DFT results

PET-MAD-S 1.6+D3(BJ) (machine-learned potential) gives LiYI4 in C2/m, no. 12 a formation energy of -1.80 eV atom⁻¹.
DFT-LDA predicts that RuZn2Ge in P63/mmc, no. 194 (remark: doubtful: it includes the strain energy of another functional's geometry) has a formation energy of -0.07 eV atom⁻¹.